compound & space group & theory & elastic constant C33 [GPa] & elastic constant C44 [GPa] & Poisson's ratio (Hill average) & longitudinal speed of sound in a polycrystal [km/s] & transverse speed of sound in a polycrystal [km/s] & elastic Debye temperature [K] \\
\hline
Nb₅TaIr₂ & P4̄m2, No. 115 & PBEsol & 467.9 & 85.42 & 0.300 & 5.542 & 2.964 & 385.5 \\
ZrNbMoN3 & P6322 & PBEsol & 741.3 & 248.9 & 0.260 & 8.179 & 4.659 & 698.1 \\